DFT results

Within r²SCAN+rVV10, substitutional Sc on the Ga site at the 180° domain wall lying in the (11-20) plane of wurtzite GaN (armchair IDB, q = 0, 114 Å² of boundary per defect) is found to have a shortest bond of Sc (at its best place at the wall) of 2.02 Å, a Bader charge of Sc (at its best place at the wall) of 1.89 e, a shortest bond of Sc (in its preferred domain) of 2.05 Å and a Bader charge of Sc (in its preferred domain) of 1.90 e.